Calculated properties

NiAl (nickel monoaluminide) (No. 221), off-stoichiometric, +0.2 at.% Ni by r2SCAN + transition-state theory with r2SCAN vibrations (remark: this method missed its lab check on diffusion in compounds; a lower path may exist) -> Arrhenius activation energy of the Al net-transport diffusion coefficient (not the tracer one) at 300 °C 3.04 eV, log₁₀ of the Al diffusivity for net mass transport (not the tracer diffusivity) in cm²/s at 100 °C -43.0, log₁₀ of the Al diffusivity for net mass transport (not the tracer diffusivity) in cm²/s at 300 °C -28.7, log₁₀ of the Al diffusivity for net mass transport (not the tracer diffusivity) in cm²/s at 400 °C -24.7, pre-exponential factor of the net-transport (not tracer) diffusion coefficient of Al 0.01 cm²/s, activation volume ΔV* of the net-transport diffusion coefficient of Al (not the tracer coefficient) 1.09 atomic volumes
reaction NbBr5(g) + 2 SiHCl3(g) + 9/2 H2(g) → NbSi2(s) + 5 HBr(g) + 6 HCl(g) by rev-vdW-DF2 (remark: this method missed its lab check, putting depositions too far uphill) -> electronic contribution to the reaction energy 6.46 eV, reaction free energy ΔG(T = 200 °C, pi = 1 bar for each gas) 3.99 eV, reaction free energy ΔG(T = 300 °C, pi = 1 bar for each gas) 3.49 eV, reaction free energy ΔG(T = 400 °C, pi = 1 bar for each gas) 3.00 eV